Calculated properties

1. low-density amorphous InGaZnO4 (4.75 g/cm³), O atom (neighbours Ga at 1.85 Å (which has 3 O), Ga at 1.88 Å (4 O), In at 2.16 Å (5 O); 3.07 Å from the defect) at an O vacancy (charge +1; the missing O was bonded to 1 In and 2 Ga; nearest metals Ga at 1.9 Å, In at 2.2 Å, Ga at 2.6 Å, Zn at 3.2 Å and Zn at 3.3 Å): HSE06 on r2SCAN geometries (remark: a learned potential made the glass; this form is never the stable one in HSE06) net s spin on the atom (in its PAW sphere) 0.007 electrons, net p spin on the atom (in its PAW sphere) 0.039 electrons